Simulation summary

Calculations on GaBO3 in R-3c (on the lattice of ScBO3) with r2SCAN yield a calculated band gap of 2.83 eV.
Calculations on ZrSiN2O in Cc, #9 with r2SCAN yield an average electron effective mass of 2.29 m0.